Calculated properties

monoclinic P2 S1 Te3 Y6 [C2/m]
functional: r2SCAN+rVV10
bare Drude plasma energy: 3.39 eV
smallest principal Drude plasma energy ħω_p: 2.33 eV
lowest-energy plasmon: 16.53 eV
solar absorptance αs (opaque): 57 %
T_vis of a 10 nm film: 52 %
spectral width of the hyperbolic regime: 0.73 eV

monoclinic Cu2 Pt8 Sb1 [C2/m]
functional: DFT (r2SCAN)
Pt 5d projected DOS at the Fermi level (states/eV per Pt atom): 0.91
Cu 3d projected DOS at the Fermi level (states/eV per Cu atom): 0.22
Sb 5s projected DOS at the Fermi level (states/eV per Sb atom): 0.11
Sb 5p projected DOS at the Fermi level (states/eV per Sb atom): 0.25